Calculated properties

Q: What does BLYP give for Al<sub>2</sub>SSe<sub>2</sub> (I4<sub>1</sub>md) (remark: doubtful: it includes the strain energy of another functional's geometry)?
A: The ΔE<sub>f</sub> is -1.1 eV atom⁻¹.

Experimentally, MgGeO3 (phase not stated) has a formation enthalpy of -1208.3 kJ/mol (298 K).
Q: What does SCAN give for perovskite MgGeO3 (Pnma) (remark: doubtful: it includes the strain energy of another functional's geometry)?
A: The ΔE<sub>f</sub> is -2.3 eV atom⁻¹.

Q: What does GGA-PBEsol give for ZrTaNb (P3m1)?
A: The ΔE<sub>f</sub> is 0.1 eV atom⁻¹.

Q: What does SevenNet-0+D3(BJ) (machine-learned potential) give for BeCdSiO4 (I-4)?
A: The ΔE<sub>f</sub> is -2.4 eV atom⁻¹.

Task: estimate the WC result for KAg<sub>3</sub>HgC<sub>6</sub>N<sub>6</sub> (P312) (remark: doubtful: it includes the strain energy of another functional's geometry).
Answer: ΔE<sub>f</sub> 0.4 eV atom⁻¹

Q: What does mBEEF give for UPdAu<sub>4</sub> (F-43m)?
A: The ΔE<sub>f</sub> is 0.0 eV atom⁻¹.

Task: estimate the MACE-MPA-0 (machine-learned potential) result for quaternary Heusler TiFeCoAl.
Answer: ΔE<sub>f</sub> -0.5 eV atom⁻¹

Q: What does GGA-PBEsol give for CaTiH<sub>4</sub> (R-3m)?
A: The ΔE<sub>f</sub> is -0.5 eV atom⁻¹.

Q: What does optB88-vdW give for YSc4InN6 (P3m1) (remark: doubtful: it includes the strain energy of another functional's geometry)?
A: The ΔE<sub>f</sub> is -2.0 eV atom⁻¹.

Measurements on Mo2C (phase not stated) find a formation enthalpy of -10.9 kcal/mol (298 K).
Q: What does SG4 give for Mo<sub>2</sub>C (I4/mcm)?
A: The ΔE<sub>f</sub> is 0.1 eV atom⁻¹.

Task: estimate the MS0 result for Bi<sub>2</sub>LaAlO<sub>6</sub> (P4/mmm).
Answer: ΔE<sub>f</sub> -1.7 eV atom⁻¹

Task: estimate the HSE result for LaCrRh<sub>6</sub> (P4/mmm).
Answer: ΔE<sub>f</sub> -0.1 eV atom⁻¹

Q: What does SOGGA give for Zn<sub>2</sub>Hf<sub>7</sub>O<sub>16</sub> (R-3) (remark: doubtful: it includes the strain energy of another functional's geometry)?
A: The ΔE<sub>f</sub> is -3.1 eV atom⁻¹.

Task: estimate the MS1 result for Sr2ZrSnO6 (P21/c) (remark: doubtful: it includes the strain energy of another functional's geometry).
Answer: ΔE<sub>f</sub> -2.9 eV atom⁻¹

Q: What does GGA-PBEsol give for ScAl<sub>2</sub>Ga<sub>2</sub>N<sub>5</sub> (C2) (remark: doubtful: it relaxed to a cell whose proportions differ from the given one's by over 8%)?
A: The ΔE<sub>f</sub> is -1.1 eV atom⁻¹.

Task: estimate the r2SCAN+D3(BJ)-ATM result for Ir7Ge3Si (P-6m2).
Answer: ΔE<sub>f</sub> -0.1 eV atom⁻¹

Task: estimate the r2SCAN+SOC result for Sr<sub>4</sub>Ag<sub>3</sub>Ga (Pmm2).
Answer: ΔE<sub>f</sub> -0.3 eV atom⁻¹

Q: What does HSE give for AgZnAs (P6<sub>3</sub>mc) (remark: doubtful: it includes the strain energy of another functional's geometry)?
A: The ΔE<sub>f</sub> is -0.1 eV atom⁻¹.

Task: estimate the SOGGA result for Hf<sub>2</sub>CrSi<sub>2</sub> (C2/m) (remark: doubtful: it includes the strain energy of another functional's geometry).
Answer: ΔE<sub>f</sub> -0.7 eV atom⁻¹

Task: estimate the GGA-PBEsol result for NaAgF<sub>3</sub> (Pm-3m).
Answer: ΔE<sub>f</sub> -1.7 eV atom⁻¹

Task: estimate the PET-OMat-S (machine-learned potential) result for PdFe<sub>2</sub>CoNi (P4mm).
Answer: ΔE<sub>f</sub> 0.0 eV atom⁻¹

Q: What does GGA-PBEsol give for AuHg<sub>2</sub>InS<sub>4</sub> (Cm)?
A: The ΔE<sub>f</sub> is -0.2 eV atom⁻¹.

Q: What does WC give for Ba<sub>4</sub>PTe<sub>2</sub>Br (I4/mmm)?
A: The ΔE<sub>f</sub> is -1.7 eV atom⁻¹.

Task: estimate the optB88-vdW result for Ta<sub>5</sub>C<sub>3</sub>P<sub>2</sub> (R-3m) (remark: doubtful: it includes the strain energy of another functional's geometry).
Answer: ΔE<sub>f</sub> -0.7 eV atom⁻¹